Calculated properties

Formula & System & Theory & Remark & Result \\
\hline
amorphous Ta2O5 with 4.7 OH per nm², carrying the product of O-H* + Ru(EtCp)(NC4H4) → O-Ru(EtCp)* + pyrrole & H2 adsorbed, 1.27 nm² cell, gas at 10 Pa & transition-state theory on rev-vdW-DF2//r2SCAN+rVV10 & not checked against measurements; one patch of a glass that a learned potential made; the slab has a lower form & common logarithm of the fraction of sites occupied by the intact molecule at equilibrium at 250 °C, disregarding reactions -8.2 \\
bare Pt(111) & reaction Hf(NMe2)4 → C8H23HfN4* + H* (by C-H scission; Hf(NMe2)4 = tetrakis(dimethylamido)hafnium) at a full inhibitor layer of butanal (bound by butanal → C4H7O* + ½ H2; 5.4 per nm²), 1.67 nm² cell, gas at 10 Pa & transition-state theory on rev-vdW-DF2//r2SCAN+rVV10 & not checked against measurements; a product has no bond to the surface, and might desorb; an unconfirmed saddle; the inhibitors move aside, over an unknown barrier; the reference layer relaxed to a lower form; with estimated vibrations & base-10 logarithm of the reverse rate coefficient in s⁻¹ at 250 °C 7.4 \\
clean Ru(0001) & reaction [C8H17S]* + Ru(tmm)(CO)3 → [C8H17S]Ru(tmm)(CO)2* + CO (Ru(tmm)(CO)3 = tricarbonyl(trimethylenemethane)ruthenium) at a full inhibitor layer of 1-octanethiol (bound by OctSH → C8H17S* + ½ H2; 5.7 per nm²), 1.57 nm² cell, gas at 10 Pa & transition-state theory on r2SCAN+rVV10 & not checked against measurements; from a constrained structure, not a true saddle; with estimated vibrations & Arrhenius activation energy of the surface reaction starting from the adsorbed state at 250 °C 3.25 eV; log10 of the first-order pre-exponential factor for reaction of the adsorbed species in s⁻¹ at 250 °C 12.5; log10[k(250 °C)/s⁻¹] for the adsorbed precursor state reacting -18.9; log10 of the reactive sticking coefficient at 250 °C -34.5 \\
amorphous SiO$_2$ surface with an OH density of 4.1 nm⁻² & reaction C5H10F3OSi* + H* → C5H11F3OSi at a full inhibitor layer of (dimethylamino)dimethyl(3,3,3-trifluoropropyl)silane (bound by SiMe2(C2H4CF3)(NMe2) + H* → SiC5H10F3* + C2H7N; 2.1 per nm²), 1.45 nm² cell & rev-vdW-DF2//r2SCAN+rVV10 & r2SCAN+rVV10 missed its lab check on layers' densities and losses; one patch of a glass that a learned potential made; the reference surface relaxed to a lower form; the slab has a lower form & energy of reaction to the adsorbed products 1.88 eV; E$_{rxn}$, separated final state 2.67 eV; gaseous product desorption energy 0.79 eV \\
amorphous Al2O3 with 7.2 OH per nm² & Mo(CO)6 adsorbed on a full inhibitor layer of trimethoxy(phenyl)silane (bound by SiPh(OMe)3 + H* → SiC8H11O2* + CH4O; 1.8 per nm²), less one molecule per cell,, 1.11 nm² cell & transition-state theory on optB88-vdW//r2SCAN+rVV10 & not checked against measurements; one patch of a glass that a learned potential made; the slab has a lower form; with estimated vibrations & Arrhenius parameter E$_a$ of molecular desorption at 250 °C 0.95 eV; decadic logarithm of the molecular desorption rate constant in s⁻¹ at 150 °C 6.0; decadic logarithm of the molecular desorption rate constant in s⁻¹ at 250 °C 8.2; decadic logarithm of the molecular desorption rate constant in s⁻¹ at 350 °C 9.7 \\
bare Mo(110) & tricarbonyl(trimethylenemethane)ruthenium adsorbed on a full inhibitor layer of acetylacetone (enol) (bound by Hacac → C5H7O2* + ½ H2; 3.3 per nm²), less one molecule per cell,, 1.54 nm² cell, gas at 10 Pa & transition-state theory on rev-vdW-DF2//r2SCAN+rVV10 & not checked against measurements; it binds more strongly between the inhibitors; rates may be too high at low temperature; with estimated vibrations & common logarithm of the fraction of sites occupied by the intact molecule at equilibrium at 250 °C, disregarding reactions -10.1 \\
bare Co(0001) & reaction [C4H9O3P]H* + Ru(EtCp)2 → [C4H9O3P]Ru(EtCp)* + EtCpH (Ru(EtCp)2 = bis(ethylcyclopentadienyl)ruthenium) at a full inhibitor layer of butylphosphonic acid (bound by BuPO3H2 → PC4H10O3* + ½ H2; 5.4 per nm²), less one molecule per cell,, 1.47 nm² cell, gas at 10 Pa & transition-state theory on r2SCAN+rVV10 & not checked against measurements; from a constrained structure, not a true saddle; with estimated vibrations & log10 of the first-order pre-exponential factor for reaction of the adsorbed species in s⁻¹ at 250 °C 13.1; log10[k(250 °C)/s⁻¹] for the adsorbed precursor state reacting -21.9 \\
bare Cu(111) & reaction CoCp(CO)2 → Co(CO)2* + C5H5* (CoCp(CO)2 = dicarbonyl(cyclopentadienyl)cobalt), 0.88 nm² cell, gas at 10 Pa & transition-state theory on optB88-vdW//r2SCAN+rVV10 & r2SCAN+rVV10 missed its lab check on sticking probabilities; a lower path may exist; a structure isn't fully relaxed; its electronic state is in doubt; the path was followed in a higher electronic state; the saddle may be that of another motion; with estimated vibrations & log10[k(250 °C)/s⁻¹] for the adsorbed precursor state reacting 7.8 \\
H-covered Si$_{0.5}$Ge$_{0.5}$(100)-(2×1) in which both atoms of every dimer carry one H each & reaction Si-H* + GeCl4 → Si-GeCl3* + HCl, 1.22 nm² cell & r2SCAN+rVV10 & one random arrangement of the alloy; other bonds change too & final-state (FS) bond length of the new Ge–Si bond 2.39 Å \\
clean NiAl (110) facet & reaction Ru(tmm)(CO)3 → Ru(tmm)(CO)2* + CO* (Ru(tmm)(CO)3 = tricarbonyl(trimethylenemethane)ruthenium), 0.92 nm² cell, gas at 10 Pa & transition-state theory on r2SCAN+rVV10 & this method missed its lab check on sticking probabilities; a higher saddle may lie on the way; a lower path may exist; the adsorbed molecule has a nearly broken bond; the product can fall back, so it assumes a further step that takes 1 s; with estimated vibrations & log10 of the net turnover frequency in s⁻¹ at 150 °C, neglecting competing reactions 3.0; log10 of the net turnover frequency in s⁻¹ at 250 °C, neglecting competing reactions 4.1; log10 of the net turnover frequency in s⁻¹ at 350 °C, neglecting competing reactions 3.6; log10 of the net turnover frequency in s⁻¹ at 450 °C, neglecting competing reactions 1.5 \\
Si(100)-(2×1), with one OH and one H on each dimer, and every OH on the same side of the row & reaction O-H* + RuCp2 → O-Ru(C5H5)* + CpH (RuCp2 = bis(cyclopentadienyl)ruthenium), 1.18 nm² cell, gas at 10 Pa & transition-state theory on HSE06-D3(BJ)//r2SCAN+rVV10 & r2SCAN+rVV10 missed its lab check on sticking probabilities; with estimated vibrations & Arrhenius activation energy of the surface reaction starting from the adsorbed state at 250 °C 2.25 eV; log10[k(250 °C)/s⁻¹] for the adsorbed precursor state reacting -9.3; base-10 logarithm of the reverse rate coefficient in s⁻¹ at 250 °C 5.1; log10 of the reactive sticking coefficient at 250 °C -18.6 \\
W(110) with a (2×1) array of threefold-coordinated O adatoms at a coverage of 0.5 ML & reaction [C6H6N]* + HfCl4 → Cl* + [C6H6N]HfCl3 at a full inhibitor layer of aniline (bound by aniline → C6H6N* + ½ H2; 3.5 per nm²), 1.70 nm² cell, gas at 10 Pa & transition-state theory on r2SCAN+rVV10 & not checked against measurements; from a constrained structure, not a true saddle; the top may be a constrained point on the way into the layer; with estimated vibrations & log10 of the net turnover frequency in s⁻¹ at 150 °C, neglecting competing reactions -13.0; log10 of the net turnover frequency in s⁻¹ at 250 °C, neglecting competing reactions -10.5; log10 of the net turnover frequency in s⁻¹ at 350 °C, neglecting competing reactions -8.8 \\
amorphous HfO$_2$ surface with an OH density of 6.7 nm⁻² & reaction [C4H10O3Si]H* + HfCl4 → [C4H10O3Si]HfCl3* + HCl at a full inhibitor layer of butyltrihydroxysilane (bound by Si(nBu)(OH)3 + OH* → SiC4H11O3* + H2O; 4.2 per nm²), less one molecule per cell,, 1.19 nm² cell & ωB97M-V//r2SCAN+rVV10 & not checked against measurements; an unconfirmed saddle; one patch of a glass that a learned potential made; the reference layer relaxed to a lower form & E$_{TS}$ relative to the separated reactants -0.29 eV; activation energy E$_a$ referenced to the adsorbed state 1.48 eV \\
amorphous MoO3 with 4.1 OH per nm² (a model of molybdenum's native oxide) & reaction [C6H6N]* + Ru(tmm)(CO)3 → [C6H6N]Ru(tmm)(CO)2* + CO (Ru(tmm)(CO)3 = tricarbonyl(trimethylenemethane)ruthenium) at a full inhibitor layer of aniline (bound by aniline + OH* → C6H6N* + H2O; 2.7 per nm²), less one molecule per cell,, 1.46 nm² cell, gas at 10 Pa & transition-state theory on HSE06-D3(BJ)//r2SCAN+rVV10 & not checked against measurements; a structure isn't fully relaxed; from a constrained structure, not a true saddle; one patch of a glass that a learned potential made; with estimated vibrations & log10[k(250 °C)/s⁻¹] for the adsorbed precursor state reacting -8.3 \\
amorphous Si3N4 with 4.3 NH2 and 4.3 NH per nm² & reaction N-H* + Mn(EtCp)2 → N-Mn(EtCp)* + EtCpH (Mn(EtCp)2 = bis(ethylcyclopentadienyl)manganese), 1.16 nm² cell & optB88-vdW//r2SCAN+rVV10 & not checked against measurements; its edge-sharing tetrahedra may be unusually reactive; one patch of a glass that a learned potential made; the gas's spin state is unsure; the slab has a lower form & energy of the adsorbed products relative to the separated reactants -1.42 eV; net reaction energy with reactants and products at infinite separation -0.48 eV \\
bare TiN(100) & reaction [C5H7O2]* + RuCpEt(CO)2 → Et* + [C5H7O2]Ru(C5H5)(CO)2* (RuCpEt(CO)2 = dicarbonyl(cyclopentadienyl)(ethyl)ruthenium) at a full inhibitor layer of acetylacetone (enol) (bound by Hacac → C5H7O2* + ½ H2; 3.4 per nm²), 1.78 nm² cell & optB88-vdW//r2SCAN+rVV10 & not checked against measurements; from a constrained structure, not a true saddle & E$_{TS}$ relative to the separated reactants 4.25 eV \\